Computed values

SrCa3Au4Sb4 (Fmm2) was studied in PET-OMAD-S (machine-learned potential) (remark: doubtful: the cell and its end members may not have kept one structure), where its ΔH_mix relative to SrAuSb (P-6m2) and CaAuSb (P-6m2) equals 2.243 meV per atom.